DFT results

hexagonal AlCTa2 [P63/mmc], Na(i) diffusion
functional: r2SCAN
remark: not checked against measurements
barrier to migration parallel to the (001) plane: 0.26 eV
upper bound on the 3D migration barrier: 8.48 eV
solution energy at the highest saddle point, relative to bulk Na: 5.03 eV

ZrB2 [P6/mmm], Pd migration by the vacancy mechanism, on Zr's site, paired with a vacancy of Zr
functional: RPBE on r2SCAN geometries
remark: not checked against measurements; activation energies built on it missed their lab check
barrier to migration parallel to the (001) plane: 4.31 eV
upper bound on the 3D migration barrier: 7.55 eV
highest transition-state energy among the impurity hops, referenced to the ground-state impurity–vacancy complex: 1.12 eV

cubic Mo3Si [Pm-3n], lithium diffusion by exchange with a vacancy, substitutional on the Mo site, paired with V_Mo
functional: PBEsol on r2SCAN geometries
remark: not checked against measurements; activation energies built on it missed their lab check
migration energy for three-dimensional diffusion: 2.42 eV
highest transition-state energy among the impurity hops, referenced to the ground-state impurity–vacancy complex: 1.22 eV

cubic Au [Fm-3m], beryllium diffusion by exchange with a vacancy, substitutional on the Au site, paired with V_Au
functional: PBEsol on r2SCAN geometries
remark: not checked against measurements
migration energy for three-dimensional diffusion: 0.20 eV
highest transition-state energy among the impurity hops, referenced to the ground-state impurity–vacancy complex: 0.20 eV
binding energy of the solute–vacancy pair (positive values mean binding): 0.10 eV

diffusion of the pair of substitutional S and a vacancy on Al sites along the Σ5 (310)[001] symmetric tilt grain boundary in θ-CuAl2
functional: RPBE
remark: not checked against measurements; a path might leave an antisite behind
migration barrier along [1-30]: 2.09 eV
lowest-direction migration energy relative to bulk: 0.46 eV
migration barrier in the easiest direction minus the bulk's, plus the segregation energy: -0.95 eV

Os [P63/mmc], Pt migration by the vacancy mechanism, on Os's site, paired with a vacancy of Os
functional: RPBE on r2SCAN geometries
remark: not checked against measurements
barrier to migration parallel to the (001) plane: 3.02 eV
upper bound on the 3D migration barrier: 3.22 eV
highest transition-state energy among the impurity hops, referenced to the ground-state impurity–vacancy complex: 2.34 eV
binding energy of the solute–vacancy pair (positive values mean binding): 0.40 eV

tetragonal O4SiZr [I41/amd], Pd(i) diffusion, path: the lowest for long-range travel along one line, charge 0
functional: HSE06
remark: not checked against measurements
Em: 0.03 eV

diffusion of the B interstitial or interstitialcy along the Σ3 (112)[1-10] symmetric tilt grain boundary in diamond-cubic Si, charge +1
functional: HSE06
remark: not checked against measurements; no finite-size charge correction
migration barrier along [1-10]: 1.52 eV
migration barrier along [11-1]: 1.73 eV
lowest-direction migration energy relative to bulk: 0.76 eV

diffusion of the pair of substitutional B and a vacancy on Si sites along the (211) twin boundary in C11b MoSi2
functional: r2SCAN
remark: not checked against measurements; may depend on the cell's width
migration barrier along [1-20]: 1.52 eV
migration barrier along [21-5]: 1.52 eV
lowest-direction migration energy relative to bulk: 0.90 eV

NbC [Fm-3m], Sb migration by the vacancy mechanism, on Nb's site, paired with a vacancy of Nb
functional: optB86b-vdW on r2SCAN geometries
remark: not checked against measurements; activation energies built on it missed their lab check
migration energy for three-dimensional diffusion: 4.88 eV
highest transition-state energy among the impurity hops, referenced to the ground-state impurity–vacancy complex: 2.54 eV

hexagonal B2Nb [P6/mmm], silicon diffusion by exchange with a vacancy, substitutional on the Nb site, paired with V_Nb
functional: r2SCAN
remark: not checked against measurements; the ideal crystal is unstable in this method; a structure wasn't relaxed in its final electronic state; an upper bound; activation energies built on it missed their lab check
barrier to migration parallel to the (001) plane: 4.02 eV
upper bound on the 3D migration barrier: 6.65 eV
highest transition-state energy among the impurity hops, referenced to the ground-state impurity–vacancy complex: 0.25 eV

hexagonal CMo [P-6m2], nickel diffusion by exchange with a vacancy, substitutional on the Mo site, paired with V_Mo
functional: r2SCAN
remark: not checked against measurements; activation energies built on it missed their lab check
barrier to migration parallel to the (001) plane: 2.71 eV
upper bound on the 3D migration barrier: 3.34 eV
highest transition-state energy among the impurity hops, referenced to the ground-state impurity–vacancy complex: 1.88 eV